{"formula": "HCN/Pt(111)", "xc": "rev-vdW-DF2", "shortest adsorbate-to-substrate C–Pt bond distance [Å]": 2.03, "shortest adsorbate-to-substrate N–Pt bond distance [Å]": 2.02, "C–H bond distance in the adsorbate [Å]": 1.10, "C–N bond distance in the adsorbate [Å]": 1.25}